DFT results

Formula	System	Method	Remark	Result
amorphous HfO2 with 6.7 OH per nm²	reaction O-H* + Hf(OtBu)4 → O-Hf(OtBu)3* + tBuOH (Hf(OtBu)4 = tetrakis(tert-butoxo)hafnium) at a full inhibitor layer of ethanol (bound by EtOH + OH* → C2H5O* + H2O; 5.9 per nm²), 1.19 nm² cell	HSE06-D3(BJ)//r2SCAN+rVV10	not checked against measurements; a lower path may exist; from a constrained structure, not a true saddle; one patch of a glass that a learned potential made	E_TS relative to the separated reactants 4.72 eV; change in transition-state energy due to the inhibitor (inhibited − uninhibited, most favorable site on each) 6.85 eV
Ru (0001), bare	reaction Hf(OtBu)4 → Hf(OtBu)3* + OtBu* (Hf(OtBu)4 = tetrakis(tert-butoxo)hafnium) at a full inhibitor layer of butylphosphonic acid (bound by BuPO3H2 → PC4H10O3* + ½ H2; 5.7 per nm²), 1.57 nm² cell	rev-vdW-DF2//r2SCAN+rVV10	not checked against measurements; a surface atom is drawn up, over an unknown barrier; from a constrained structure, not a true saddle; the reference layer relaxed to a lower form	E_TS relative to the separated reactants 6.62 eV; activation barrier relative to the adsorbed state 7.28 eV; change in transition-state energy due to the inhibitor (inhibited − uninhibited, most favorable site on each) 8.28 eV
a-SiO2 (4.1 OH/nm²)	reaction O-H* + HfCp2Me2 → O-Hf(C5H5)2Me* + CH4 (HfCp2Me2 = bis(cyclopentadienyl)dimethylhafnium) at a full inhibitor layer of (dimethylamino)trimethylsilane (bound by SiMe3(NMe2) + H* → SiC3H9* + C2H7N; 2.8 per nm²), 1.45 nm² cell	rev-vdW-DF2//r2SCAN+rVV10	not checked against measurements; from a constrained structure, not a true saddle; one patch of a glass that a learned potential made; the slab has a lower form; the true top may be higher	E_TS relative to the separated reactants 2.26 eV; activation barrier relative to the adsorbed state 2.76 eV; change in transition-state energy due to the inhibitor (inhibited − uninhibited, most favorable site on each) 2.98 eV
amorphous-phase Y2Si2O7	reaction Si-O + H2O → Si-OH + H-O of one molecule with one Si-O bond, at one 1.57 Å bond picked for a low transition state, with the attacked Si bonded to 4 O, and the leaving O to 1 Si and 1 Y at an angle of 139° to the bond	rev-vdW-DF2 on r2SCAN+rVV10 geometries	barely checked against measurements; a learned potential made the glass; other bonds change too; probably about 0.2 eV too low, to judge by coupled cluster on molecules; the search is unsure in glasses with a metal; the highest of 2 saddles; the attacked bond doesn't fully break; includes a lasting rearrangement of the glass; a higher saddle may lie on the way	ΔE‡ (relative to the separated gas molecule and glass) 0.06 eV
pristine TiN(100)	reaction MoCl5 → MoCl4* + Cl* at a full inhibitor layer of CF3COOH (bound by CF3COOH → C2O2F3* + ½ H2; 5.6 per nm²), 1.78 nm² cell	optB88-vdW//r2SCAN+rVV10	not checked against measurements; from a constrained structure, not a true saddle	E_TS relative to the separated reactants 2.29 eV; activation barrier relative to the adsorbed state 2.76 eV; change in transition-state energy due to the inhibitor (inhibited − uninhibited, most favorable site on each) 7.35 eV
porous organosilicate glass (SiCOH) with a CH3:Si ratio of 2:3 (Si27C18O45H54 model)	reaction Si-O + NH3 → Si-NH2 + H-O of one molecule with one Si-O bond, at one 1.63 Å bond picked as typical, with the attacked Si bonded to 4 O, and the leaving O to 2 Si at an angle of 137° to the bond	r2SCAN+rVV10	barely checked against measurements; the glass is a bond-switching model; probably about 0.2 eV too low, to judge by coupled cluster on molecules	ΔE‡ (relative to the separated gas molecule and glass) 1.53 eV; activation barrier ΔE‡ referenced to the molecule's most stable precursor state at the bond 1.39 eV
W (110), bare	reaction [C5H7O2]* + Hf(NMe2)4 → NMe2* + [C5H7O2]Hf(NMe2)3* (Hf(NMe2)4 = tetrakis(dimethylamido)hafnium) at a full inhibitor layer of acetylacetone (enol) (bound by Hacac → C5H7O2* + ½ H2; 2.7 per nm²), 1.48 nm² cell	optB88-vdW//r2SCAN+rVV10	not checked against measurements; from a constrained structure, not a true saddle	E_TS relative to the separated reactants 2.21 eV; activation barrier relative to the adsorbed state 3.14 eV
β-Si3N4(0001) slab carrying 6.0 OH and 6.0 NH surface groups per nm²	reaction O-H* + HfCpCl3 → O-HfCl3* + CpH (HfCpCl3 = trichloro(cyclopentadienyl)hafnium), 1.50 nm² cell	r2SCAN+rVV10	this method missed its lab check on barriers; the slab has a lower form	E_TS relative to the separated reactants 0.52 eV